First-principles data

## gas-phase reaction Hf(OMe)3(OiPr) → Hf(OH)(OMe)3 + propene
PBE0-D3(BJ) results
remark: not checked against measurements
heat of reaction at 298 K (ΔH, negative if exothermic): 76.7 kJ mol⁻¹
ΔS_rxn at 298 K and 1 bar: 196 J/(mol K)